Computed values

tetragonal V<sub>2</sub>Ni<sub>9</sub>Ga [P4/mmm], Hg<sub>Ga</sub>, 1-in-4 replacement / GAM / average DOS within approximately ±0.4 eV of the Fermi level 0.998 states/eV per atom / spin polarization near E<sub>F</sub> 15.72 % / largest local magnetic moment (spin contribution) 0.340 Bohr magnetons
cubic Laves phase PuPt<sub>2</sub>, neutral V<sub>Pt</sub>, cell size N<sub>atoms</sub> = 24 / DFT-LDA / average DOS within approximately ±0.4 eV of the Fermi level 2.306 states/eV per atom / spin polarization near E<sub>F</sub> 79.44 % / net spin magnetic moment per cell 41.33 Bohr magnetons / largest local magnetic moment (spin contribution) 4.949 Bohr magnetons